DFT results

Task: estimate the r²SCAN+rVV10 result for Al(111) on an YF3(010) substrate.
Answer: interfacial distance 2.12 angstrom

Q: What does r²SCAN+rVV10 give for Pt(111) on an YOF(0001) substrate?
A: The interfacial distance is 2.56 angstrom.

Q: What does r²SCAN+rVV10 give for Sn(100) on In2O3(110) (bixbyite structure)?
A: The interfacial distance is 2.25 angstrom.

Q: What does r²SCAN+rVV10 give for Ni(111) on a Sr-terminated SrZrO3(101) substrate?
A: The interfacial distance is 2.43 angstrom.

Task: estimate the r²SCAN+rVV10 result for Ni(111) on NaF(001) (rock salt structure).
Answer: interfacial distance 2.35 angstrom

Q: What does r²SCAN+rVV10 give for Ta(110) on a LiTaO3(11−20) substrate?
A: The interfacial distance is 1.30 angstrom.

Task: estimate the r²SCAN+rVV10 result for Pd(001) on YF3(010) (β-YF3 structure).
Answer: interfacial distance 2.22 angstrom

Task: estimate the r²SCAN+rVV10 result for RuAl(110) on an YF3(111) substrate.
Answer: interfacial distance 1.93 angstrom